Simulation summary

formula & space group & case & theory & remark & result \\
\hline
TiP-type zirconium monoarsenide (0001) & P6$_{3}$/mmc, hexagonal & outermost layer half a layer of As, subsurface Zr & r2SCAN meta-GGA & - & Δz of surface As (positive away from the slab center) -0.06 Å \\
4H-carborundum & - & ($\mathrm{Si_{C}}$ + $\mathrm{Vac_{C}}$) complex & HSE06 hybrid DFT & Si_C–v_C can rearrange into a lower defect; shallow levels aren't counted & max. stable charge state 2 e \\
zinc monoxide & - & ($\mathrm{Al_{Zn}}$ + $\mathrm{Li_{Zn}}$) complex & HSE06 hybrid DFT & a level of Li_Zn(0) may be missing; Li_Zn probably holds its hole too weakly here & complex binding energy (positive if bound) for p-type limit, E$_{F}$ = E$_{v}$ 0.42 eV; complex binding energy (positive if bound) for neutral defects 2.95 eV \\
orthorhombic iron(III) oxide bromide & Pmmn, orthorhombic & - & r2SCAN+U+rVV10 & - & formation energy from the elements -1.2 eV per atom \\